ordered Zr0.2Ti0.8Pd (P4/mmm) / r2SCAN / mean Bader atomic volume of zirconium: 14.9 Å³ / mean Bader atomic volume of titanium: 10.8 Å³ / mean Bader atomic volume of palladium: 20.3 Å³
AlCa11Sb9 (Iba2) / r2SCAN+rVV10 / mean Bader atomic volume of calcium: 15.4 Å³ / mean Bader atomic volume of aluminum: 12.3 Å³ / mean Bader atomic volume of antimony: 47.9 Å³
Ag3BaS3 (P63/m) / r2SCAN+rVV10 / mean Bader atomic volume of silver: 23.1 Å³ / mean Bader atomic volume of barium: 25.5 Å³ / mean Bader atomic volume of sulfur: 25.1 Å³
CrTlH2Cl8 (P-1) / r2SCAN+U+rVV10 / mean Bader atomic volume of thallium: 17.9 Å³ / mean Bader atomic volume of chromium: 9.1 Å³ / mean Bader atomic volume of hydrogen: 2.6 Å³ / mean Bader atomic volume of chlorine: 29.5 Å³
scheelite CrErO4 / r2SCAN+U / mean Bader atomic volume of erbium: 12.1 Å³ / mean Bader atomic volume of chromium: 7.1 Å³ / mean Bader atomic volume of oxygen: 12.3 Å³
Fe6MgP4 (P-6m2) / r2SCAN / mean Bader atomic volume of magnesium: 5.2 Å³ / mean Bader atomic volume of iron: 10.5 Å³ / mean Bader atomic volume of phosphorus: 16.0 Å³
CaRa2PoO6 (Fm-3m) / r2SCAN / mean Bader atomic volume of radium: 26.6 Å³ / mean Bader atomic volume of calcium: 11.1 Å³ / mean Bader atomic volume of polonium: 11.3 Å³ / mean Bader atomic volume of oxygen: 14.7 Å³
Sn3GaAu4Ba2 (P-4m2) / r2SCAN / mean Bader atomic volume of barium: 26.8 Å³ / mean Bader atomic volume of gold: 27.8 Å³ / mean Bader atomic volume of gallium: 19.5 Å³ / mean Bader atomic volume of tin: 23.8 Å³